Calculated properties

Compound & Space group & Functional & Result \\
\hline
orthorhombic K2PrBr5 & Pnma & r2SCAN+rVV10 & CBM effective mass 2.60 mₑ \\
hexagonal Rb3Nb2Br9 & P63/mmc & r2SCAN+rVV10 & Rb 4p orbital occupancy per atom 6.0; VBM-referenced center of mass of the occupied Rb 4p partial DOS -11.21 eV; Nb 4d orbital occupancy per atom 3.9; Br 4p orbital occupancy per atom 5.4; VBM-referenced center of mass of the occupied Br 4p partial DOS -3.43 eV \\